First-principles data

LDA predicts that Ca2TiNi3As4 (space group No. 21) (remark: doubtful: the average over energy may be far from the value at the Fermi level itself, and can even change the other way) has a DOS near EF (about ±0.4 eV) of 0.500 states/eV per atom.

r²SCAN gives the point defect Sb(Se) in a sheet of Nb2WS4Se2 (1 out of 8) a DOS near EF (about ±0.4 eV) of 0.480 states/eV per atom.

HSE06 gives the neutral point defect V(Mg) in MgCu2SbS4 (space group No. 121) (32-atom simulation cell) a DOS near EF (about ±0.4 eV) of 0.159 states/eV per atom.

r2SCAN+D3(BJ) predicts that Ti3Te2Se (space group No. 12) has a DOS near EF (about ±0.4 eV) of 0.694 states/eV per atom and an energy relative to the composition-weighted average of TiTe and TiSe in their P4/nmm forms of 10.62 meV/atom.

HSE06 gives the neutral point defect V(Sb) in Au2InSn2Sb (space group No. 160) (24-atom simulation cell) a DOS near EF (about ±0.4 eV) of 0.342 states/eV per atom.

HSEsol predicts that the point defect Zn(In) (site 1 of 3) in CoIn6 (space group No. 123) (1 out of 24) has a DOS near EF (about ±0.4 eV) of 0.473 states/eV per atom.

PBEsol gives the neutral point defect Te(Y) (next to 4 Bi and 2 Te) in Y5Bi4Te (space group No. 87) (30-atom simulation cell) (remark: doubtful) a DOS near EF (about ±0.4 eV) of 0.309 states/eV per atom.

HSE06 predicts that the point defect Ni(Co) in LaIrCoSi2 (space group No. 119) (1 out of 5) has a DOS near EF (about ±0.4 eV) of 0.287 states/eV per atom.